Computed values

AlO4V (space group P-1, triclinic), Cl atom occupying an O lattice site, 2i position, fractional coordinates 0.48, 0.38, 0.29
functional: r²SCAN with HSE06 band edges
remark: further charges may be stable
HR factor S, lower limit (h⁺ capture, charge state 0): 12.4